## α-cristobalite SiO2(101) with 4.9 single silanols per nm², band of the rock of CH3 bonded to O (6 modes per cell) at the reacting site after the step Hf-O-H* + Ti(OMe)4 → Hf-O-Ti(OMe)3* + MeOH (earlier: HfCl4 binds at O-H and loses Cl as HCl, then H2O replaces the grafted group's Cl with OH, releasing HCl (three times)), 1.6 nm² cell
DFT-PBEsol results
remark: not checked against measurements; the product may have lower forms
IR band intensity per simulation cell (electric field along the surface normal): 10 km/mol